Computed values

HCl adsorbed on bare zinc-blende ZnS(110), molecular adsorption, coverage 0.82 nm⁻² by r2SCAN+rVV10 -> minimum Cl-Zn distance between adsorbate Cl and surface Zn 2.55 Å, shortest donor-H-to-acceptor distance in Cl-H···S hydrogen bonds from the adsorbate 2.05 Å, largest change in d(Cl–H) from the free to the adsorbed molecule 0.073 Å
Cl₂ on an initially clean, non-crystalline InGaZnO₄ surface, molecular adsorption, coverage 0.86 nm⁻² by r2SCAN+rVV10 (remark: partly dissociated, with a bond stretched by over 18%; one small patch, and a learned potential made the glass; at best metastable, as a reacted form is lower in r2SCAN+rVV10) -> minimum Cl-Zn distance between adsorbate Cl and surface Zn 2.40 Å, minimum Cl-O distance between adsorbate Cl and surface O 1.96 Å, largest change in Cl–Cl bond distance upon adsorption 0.378 Å